Q: What does DFT (r2SCAN) give for K2NaYI6 in R3?
A: The average volume per atom is 43.8 Å³ per atom.

Q: What does SevenNet-l3i5 (machine-learned potential) give for SrCa2LaNi in P4/mmm, No. 123?
A: The formation enthalpy is -0.05 eV/atom.

Task: estimate the hybrid DFT (HSE06) result for Ag2ZnPbS4 in I-4, No. 82 (ε_biax = -1% in the (001) plane).
Answer: calculated VBM–CBM gap 0.81 eV

Task: estimate the DFT (r2SCAN) result for PbSc2SnO6 in R3, No. 146.
Answer: unit-cell parameter a 5.541 Å, c 14.73 Å, crystal density 6.510 g/cc and average nearest-neighbour interatomic distance 2.097 Å